First-principles data

Crystal, Symmetry, System, Functional, Remark, Result
gaseous CHF2CN, -, name: difluoroacetonitrile, binary-encounter-Bethe (BEB) theory on Hartree-Fock orbitals with an ωB97M-V threshold, not checked against measurements, electron energy at the peak of the ionization cross section 104 eV
amorphous phase of In-Ga-Zn-O with 3:1:1 cation stoichiometry, -, "In atom (bonded to 6 O; 3.96 Å from the defect) at interstitial H (charge -1; as H on metal; nearest metals Zn at 1.7 Å, In at 1.9 Å, Zn at 2.5 Å, Ga at 3.0 Å and In at 3.1 Å)", HSE06 on r2SCAN geometries, "such values missed their lab check, which had only other elements; a learned potential made the glass; usually not the lowest form at this charge", quadrupole coupling C_Q of ¹¹⁵In -189 MHz
"hydroxylated monoclinic ZrO2(-111), with 4.5 bridging OH per nm²", -, "Xe atom (no bond to the surface) of reacted XeF2 (split into Xe (with no bond to the surface) and 2 × F (on Zr)), coverage 0.75 per nm²", PBEsol ΔSCF on r2SCAN+rVV10 geometries, "its lab check passed, but had no case like this; other products may be lower", "core-level Xe 3d5/2 binding energy (from the vacuum level of the adsorbate-free surface, calibrated to one measured line) 675.12 eV"
TiSi, No. 62, "F_i defect, lowest-energy site, F coordinated by 4 Ti and 4 Si, F from HF with H2 as by-product", r2SCAN meta-GGA, not checked against measurements, solution energy (without zero-point energy) 2.26 eV; solution energy (with zero-point energy) 2.21 eV